Simulation summary

With r²SCAN+rVV10 with HSE06 band edges, we obtain for Bi(0001)/monolayer BiOCl (remark: this method failed a lab check: a barrier's change between two contacts, against spectra) a hole barrier of 3.699 eV.
With r²SCAN with HSE06 band edges, we obtain for Al2O3 with an Al3Ir metal gate (remark: a learned potential made the glass; doubtful) a hole barrier of 4.654 eV.